Computed values

Os (space group P63/mmc), Mo on Os's site at the I2 stacking fault on (0001); r²SCAN (remark: not checked against measurements; the reference site may not be converged); E_seg at the site nearest the fault plane, negative for binding: -0.027 eV
a-In-Ga-Zn-O (In:Ga:Zn = 2:1:1) containing an H_i defect, charge -1, as a hydroxyl whose O is bonded to Ga at 1.93 Å, Zn at 2.01 Å, In at 2.30 Å, with the next O 2.52 Å from H; r²SCAN (remark: a learned potential made the glass; this method's wavenumbers just missed their lab check); O-H stretching mode frequency (harmonic): 3552 cm^-1; O–H distance: 0.974 Å; Bader net charge on hydrogen: 0.55 e
bcc Mo(110) / 4 atomic planes of fcc Ir(111) / bcc Mo(110) junction, listed from the bottom up, matched at 14:15:14 surface cells, strained by up to 1.5%, each crystal's close-packed rows turned from the last one's by 11° then 11°; PBEsol + Landauer transport (remark: the same calculation in r2SCAN missed its lab check on sharp joins of pure metals; an idealized interface); specific resistance: 1.58 fΩ m²; R̄: 65.5 %; Landauer G/A: 0.4160 ×10¹⁵ S/m²
gas-phase dissociative attachment (e + GeF(NH2)2 → NH2 + GeF(NH2)⁻); PBE0-D3(BJ)//ωB97X-D3(BJ) (remark: not checked against measurements); thermodynamic threshold energy at 0 K: 1.22 eV
reaction Mo(N(CH3)2)2(NH2)* → Mo(N(CH3)2)2(NH)* + H* on Mo/N-terminated β-Mo2N(001); harmonic transition-state theory on rev-vdW-DF2 (remark: this method missed its lab check on barriers); log10(k_1/s⁻¹), forward step, T = 200 °C: 2.6; log10(k_1/s⁻¹), forward step, T = 300 °C: 4.3; log10(k_1/s⁻¹), forward step, T = 400 °C: 5.5; log₁₀(k_−1/s⁻¹), reverse step, per site with θ = 1 for each reacting adsorbate, T = 300 °C: 2.2
α-cristobalite SiO2(101) surface with a single-silanol density of 4.9 nm⁻², reaction O-HfI3* + H2S → O-HfI2(SH)* + HI (co-reactant's ligand exchange; following O-H* + HfI4 → O-HfI3* + HI; the grafted Hf is bonded to one O and one OH of the surface), 1.63 nm² cell; transition-state theory on ωB97M-V//r2SCAN+rVV10 (remark: r2SCAN+rVV10 missed its lab check on barriers; the products lie above the transition state); base-10 logarithm of the rate constant (s⁻¹) at 300 °C, with the adsorbed state as the initial state: 2.0; base-10 logarithm of the rate constant (s⁻¹) at 400 °C, with the adsorbed state as the initial state: 3.4
polar orthorhombic (Pca21) ZrO2 with Ge on 6.25% of the cation sites, (001) film at +2% biaxial strain, one quasi-random Zr30Ge2O64 cell, uniform polarization reversal with oxygen crossing the cation planes, through Pbcm; DFT-LDA (remark: not checked against measurements); energy barrier for polarization reversal: 157.5 meV per formula unit; energy of the switched state relative to the initial state, with the dopant sites unchanged: 0.3 meV per formula unit; half the switched polarization along c: 77.8 μC/cm2
O interstitial in low-density amorphous InGaZnO4 (4.75 g/cm³), at a site where it rests at charge 0 as a peroxide ion, with O bonded to Ga at 1.91 Å, Zn at 2.03 Å, and O bonded to Ga at 1.89 Å, Zn at 2.20 Å; HISS (remark: a learned potential made the glass; not checked against measurements, and a related check on crystals missed; one site in one model); charge-state transition level (0/-2) under the CBM: 1.31 eV; charge-state transition level (0/-2) referenced to the VBM: 2.30 eV